Computed values

With r²SCAN, we obtain for SrPtSi3 (I4mm) a formation energy of -0.69 eV per atom.

Calculations on Sc4SnC2As (P-6m2) with r²SCAN yield a formation energy of -0.89 eV per atom.

Calculations on YRh4Ge6 (I-42m) with r²SCAN yield a formation energy of -0.60 eV per atom.

With r2SCAN+rVV10, we obtain for La6SbAs2S3 (C2/m) a formation energy of -2.09 eV per atom.

With r²SCAN, we obtain for Ca2PdSi3 (Fmmm) a formation energy of -0.72 eV per atom.

With r²SCAN, we obtain for FrLiSnF6 (P312) a formation energy of -2.95 eV per atom.

Calculations on CaRhZn11 (C2/m) with r²SCAN yield a formation energy of -0.24 eV per atom.

Calculations on Li6CuF8 (I4/mmm) with r2SCAN+U yield a formation energy of -2.88 eV per atom.